DFT results

## atomic H adsorbed on hydroxylated monoclinic ZrO2(-111) (bridging OH: 4.5 nm⁻²), coverage of 0.75 nm⁻²
ωB97M-V//r2SCAN+rVV10 results
remark: not checked against measurements; a bond of the surface opens
adsorption energy E_ads (negative = exothermic): -0.93 eV
binding energy relative to ½ H2 (negative = more stable than ½ H2): 1.42 eV

## SiHCl3/Mo(110) adsorption system
r2SCAN+rVV10//rev-vdW-DF2 results
remark: the same calculation in rev-vdW-DF2 missed its lab check; some starts fell apart, so it may be short-lived
E_ads (negative if bound): -0.75 eV
formation energy E_f with respect to gaseous HCl, SiH4 and H2: -3.28 eV

## AsEt3 adsorbed on bare Cu(111), molecularly adsorbed at 0.67 per nm²
rev-vdW-DF2 results
remark: the same calculation in r2SCAN+rVV10 missed its lab check
adsorption energy E_ads (negative = exothermic): -1.46 eV

## CH4 adsorbed on Rh(111)
rev-vdW-DF2 results
remark: this method missed its lab check
E_ads (negative if bound): -0.14 eV